Simulation summary

* 5-atom Bi cluster adsorbed on Si(111) whose top Si atoms each carry one CH3, minimum-energy piled-up or vertical arrangement: r²SCAN+rVV10 shortest Bi-Bi distance within the cluster 2.96 Å, shortest distance to a surface H atom 3.26 Å, net Bader charge on the cluster 0.07 e, net Hirshfeld spin moment on the cluster 0.9 μB, adhesion energy against the free cluster frozen in this shape (positive if bound) 0.56 eV